DFT results

We ran r²SCAN on the 189Os Mössbauer spectrum of LiCm2OsO6 (P21/c) and found that its Os IS (vs. 189Ir source) is -0.14 mm/s.
When tetragonal Hg2TeS (I-42d, no. 122) is calculated with r2SCAN+rVV10, the L* is 66, the redness (a*) is -1, the b* is 5 and the C* is 5.
When tetragonal LaCo2Sb2 (I4/mmm, no. 139) is calculated with r²SCAN, the minimum Co–Sb interatomic distance is 2.49 angstrom and the minimum La–Sb interatomic distance is 3.44 angstrom.
We ran r²SCAN on triclinic SrC2O4·H2O (P-1, no. 2) and found that its principal EFG component V_zz at the Sr site is 4.65 ×10²¹ V/m², its EFG asymmetry parameter η at the Sr site is 0.41, its Sr quadrupolar coupling constant C_Q (absolute value) is 34.3 MHz and its highest-frequency Sr NQR line is 5.64 MHz.